{"compound": "B_i in an a-HfO2 stack between TiN(001) electrodes with 5.2 O/nm² in excess", "system": "separation of 2.4 Å from the electrode's top atomic plane facing interface 1, areal concentration 8.6×10¹³ cm⁻²", "method": "HSE06", "remark": "one site in one model; includes a wider rearrangement of the stack; not checked against measurements", "formation energy at the electrode's Fermi level (against α-rhombohedral B) [eV]": -1.60}
{"compound": "substitutional Si on the Zr site in the TiN(111)/orthorhombic Hf0.5Zr0.5O2/TiN(111) stack with 5.6 extra O atoms per nm²", "system": "o-phase Hf0.5Zr0.5O2, distance to outer electrode plane 3.2 Å (interface 2), site CN = 6 (O), 6.3×10¹³ cm⁻²", "method": "HSE06", "remark": "one site in one model; run without spin; a hybrid's energy for a metal is a doubtful reference; not checked against measurements", "ΔEf at EF = EF(electrode), w.r.t. Si and hcp-Zr [eV]": 2.37}